Calculated properties

Mg3CdO4 (space group Pm-3m), -1% biaxial strain in the (111) plane
functional: r2SCAN meta-GGA
energy relative to the unstrained cell: 2.870 meV/atom
mean in-plane stress, positive in tension: -3.521 GPa

InPO4 (indium orthophosphate) (space group Pnma), +2.4% axial strain in the [010] direction
functional: DFT-LDA
energy relative to the unstrained cell: 2.933 meV/atom
uniaxial stress, positive in tension: 3.273 GPa

ZrPtS2Se2 (space group C2/m), (100)-plane biaxial strain: +1%, cell clamped out of plane
functional: CHGNet 0.3.0+D3(BJ) (machine-learned potential)
energy relative to the unstrained cell: 1.210 meV/atom
mean in-plane stress, positive in tension: 0.934 GPa

NbWTa2S3Te3Se2 (space group P3m1), (0001) biaxial strain, ε = -3%
functional: rVV10
remark: doubtful
energy relative to the unstrained cell: 23.30 meV/atom

TiTaC2 (space group R3m), (0001) biaxial strain, ε = +1%
functional: PET-MAD-S 1.6 (machine-learned potential)
energy relative to the unstrained cell: 2.933 meV/atom
mean in-plane stress, positive in tension: 3.360 GPa

PtS (platinous sulfide) (space group P42/mmc), (001) biaxial strain, ε = -1%
functional: optB88-vdW
energy relative to the unstrained cell: 1.535 meV/atom
mean in-plane stress, positive in tension: -1.375 GPa

SrAu5 (space group P6/mmm), +1.5% axial strain in the [0001] direction
functional: PET-OMat-S (machine-learned potential)
energy relative to the unstrained cell: 0.783 meV/atom
uniaxial stress, positive in tension: 0.798 GPa

MoS2, sheet, -0.8% uniaxial strain in its plane, at right angles to a shortest lattice vector
functional: DFT-LDA
energy relative to the unstrained cell: 0.789 meV/atom
uniaxial stress, positive in tension: -1.120 N/m

W2MoO9 (space group Cmmm), -2% axial strain in the [010] direction
functional: PET-MAD-S 1.6 (machine-learned potential)
energy relative to the unstrained cell: 6.762 meV/atom
uniaxial stress, positive in tension: -7.482 GPa

Mg3ZnO4 (space group C2/m), (001) biaxial strain, ε = +0.5%
functional: PET-OMat-S (machine-learned potential)
energy relative to the unstrained cell: 0.434 meV/atom
mean in-plane stress, positive in tension: 1.427 GPa

SnSiO4 (space group C2), (100) biaxial strain, ε = -3%
functional: SevenNet-l3i5 (machine-learned potential)
energy relative to the unstrained cell: 5.092 meV/atom
mean in-plane stress, positive in tension: -1.365 GPa

CoPt7Ni6 (space group C2/m), +1% axial strain in the [001] direction
functional: EAM (force field)
energy relative to the unstrained cell: 0.546 meV/atom
uniaxial stress, positive in tension: 1.381 GPa

chalcopyrite copper indium selenide (space group I-42d), (001)-plane biaxial strain: +1.5%, cell clamped out of plane
functional: DFT (PBEsol)
energy relative to the unstrained cell: 4.391 meV/atom
mean in-plane stress, positive in tension: 1.885 GPa

MgZn4O5 (space group R3m), (0001) biaxial strain, ε = -0.75%
functional: DFT (PBE)
energy relative to the unstrained cell: 1.413 meV/atom
mean in-plane stress, positive in tension: -1.829 GPa

zinc-blende ZnSe (space group F-43m), +1% biaxial strain in the (111) plane
functional: WC
energy relative to the unstrained cell: 1.177 meV/atom

Co2ZrSi2 (space group I4/mmm), -1.5% axial strain in the [001] direction
functional: PET-OMAD-S (machine-learned potential)
energy relative to the unstrained cell: 2.385 meV/atom
uniaxial stress, positive in tension: -3.930 GPa